First-principles data

[PET-OMat-S (machine-learned potential)] HfZr₂SSe₃Te₂ (space group Cm) (remark: doubtful: it includes the strain energy of another functional's geometry): enthalpy of formation = -1.22 eV atom⁻¹